First-principles data

With vdW-DF3-opt2, we obtain for NbTe2 in R3m a calculated band gap of 0.0 eV. Experiment gives NbTe2 (C2/m) a band gap of 0 eV (a metal, no gap).
With PET-OMat-S (machine-learned potential), we obtain for tetragonal Mg2ScCu intermetallic in P4mm, no. 99 a shear modulus (Hill average) of 26.90 GPa, a Young's modulus (Hill average) of 68.64 GPa, an elastic constant C11 of 86.42 GPa, an elastic constant C12 of 24.81 GPa, an elastic constant C13 of 44.64 GPa and an elastic constant C33 of 59.53 GPa.
With PBEsol, we obtain for Rb2AuCuSe2 in C2/m (+2% uniaxial strain along [001], other dimensions held) (remark: without LO-TO splitting) a highest zone-center phonon of 313 cm-1.
Calculations on rhombohedral barium strontium lanthanum oxide (BaSr2La4O9) in R3, no. 146 with r²SCAN yield a volume of 19 Å³/atom.